A (111) film of Hf3Si (about 7 Å thick) was studied in LDA, where its work function Φ equals 4.42 eV.